First-principles data

La on Al's site near the interface of amorphous Al2O3 on amorphous InGa3Zn2O8, 0.4 Å into the amorphous InGa3Zn2O8 from interface 1, at a site bonded to 5 O; HISS (remark: one site in one model; a metastable level in HSE06; not converged with the cell's size); thermodynamic charge-state transition energy (+1/0) measured from the valence band top of amorphous InGa₃Zn₂O₈ 1.22 eV
N_O near the a-HfO₂/a-InGa₃Zn₂O₈ interface, distance from interface 1 into the amorphous InGa₃Zn₂O₈: 2.3 Å; HISS (remark: one site in one model; includes a wider rearrangement of the stack; the same calculation in HSE06 missed its lab check); thermodynamic charge-state transition energy (+1/0) measured from the valence band top of amorphous InGa₃Zn₂O₈ 2.67 eV